According to SevenNet-l3i5 (machine-learned potential), TiCrO₃ (#155) (+3% biaxial strain in the (0001) plane, other dimensions held) has an E_strain of 23.04 meV per atom and a mean in-plane stress (negative in compression) of 10.47 GPa.
According to GGA-PBEsol, ordered Ge₁.₅Si₁.₅N₄ (#5) (+4.5% biaxial strain in the (100) plane) has an E_strain of 39.58 meV per atom and a mean in-plane stress (negative in compression) of 13.73 GPa.
At the GGA-PBEsol level, ordered YTa₀.₅Nb₀.₅O₄ (#5) (-2.4% biaxial strain in the (010) plane) (remark: doubtful) shows an E_strain of 16.87 meV per atom.
At the rSCAN level, a sheet of HfPtSe2Te2 (+1.5% biaxial strain in its plane) shows an E_strain of 3.911 meV per atom and a mean in-plane stress (σxx + σyy)/2 (negative in compression) of 1.084 N/m.
According to GFN1-xTB (tight binding), ordered W₀.₅Mo₀.₅SSe (#187) (+1.5% biaxial strain in the (0001) plane) (remark: doubtful: it relaxed to a cell whose proportions differ from the given one's by over 8%) has an E_strain of 4.818 meV per atom and a mean in-plane stress (negative in compression) of 2.762 GPa.
According to GGA-PBEsol, Mg₂ZnO₃ (#12) (-3% biaxial strain in the (001) plane) has an E_strain of 19.66 meV per atom and a mean in-plane stress (negative in compression) of -11.38 GPa.
At the r2SCAN meta-GGA level, ordered Sn₂.₂₅Si₀.₇₅O₄ (#21) (+3% biaxial strain in the (001) plane) shows an E_strain of 14.25 meV per atom and a mean in-plane stress (negative in compression) of 4.731 GPa.
At the MACE-MPA-0 (machine-learned potential) level, RuO2 (P42/mnm) (-1.2% biaxial strain in the (001) plane) shows an E_strain of 2.308 meV per atom and a mean in-plane stress (negative in compression) of -2.837 GPa.
According to PET-OMAD-S (machine-learned potential), Hf₂AgCd (#99) (-1.5% biaxial strain in the (001) plane) has an E_strain of 2.933 meV per atom and a mean in-plane stress (negative in compression) of -1.456 GPa.
At the GGA-PBE level, rock-salt ScN (Fm-3m) (+3.6% biaxial strain in the (001) plane, other dimensions held) shows an E_strain of 38.96 meV per atom and a mean in-plane stress (negative in compression) of 14.23 GPa.
At the MACE-MPA-0 (machine-learned potential) level, Mn₂CoNiP₂ (#31) (+4.5% biaxial strain in the (001) plane) shows an E_strain of 33.01 meV per atom and a mean in-plane stress (negative in compression) of 9.280 GPa.
At the MACE-MPA-0 (machine-learned potential) level, Ta₂Si₃C₅ (#156) (-0.75% uniaxial strain along [0001]) shows an E_strain of 0.598 meV per atom and a uniaxial stress (tension positive) of -2.144 GPa.